Compound; Symmetry; System; Method; Remark; Result
ZrTe₂ (zirconium(IV) telluride); -; 2D slab, under an in-plane biaxial strain of +3%; DFT (PBE); without LO-TO splitting; top optical phonon 199 cm⁻¹
WTiO₅; I4mm; -; DFT (PBE); doubtful: it includes the strain energy of another functional's geometry; energy of formation -2.41 eV per atom